Crystal & Case & Theory & Remark & O 1s core-level binding energy shift relative to the O average in the defect-free film [eV] \\
\hline
low-density a-InGaZnO4 model with ρ = 4.75 g·cm⁻³ & O atom (of a hydroxyl; neighbours Zn at 1.95 Å (which has 3 O), In at 2.13 Å (4 O); H at 0.974 Å; 0.97 Å from the defect) at an O vacancy holding two H (charge +2; as one H on metal and a hydroxyl; the missing O was bonded to 2 In and 1 Ga; nearest metals Ga at 1.7 Å, In at 2.0 Å, In at 2.3 Å, In at 3.6 Å and Zn at 4.6 Å) & HSE06 ΔSCF on r2SCAN geometries & a learned potential made the glass; without the cell's charged background, about 0.2 eV higher per unit of positive charge & 1.75 \\